Simulation summary

With a search for surface states (r2SCAN), we obtain for mullite-type Bi₂Al₄O₉ (remark: may differ on a face or cut of like energy) a calculated band gap narrowing due to unoccupied surface states of 0.00 eV, a calculated extension of filled surface states into the gap from the valence band edge of 0.00 eV and a calculated energy range of the band gap covered by surface states of 0.00 eV.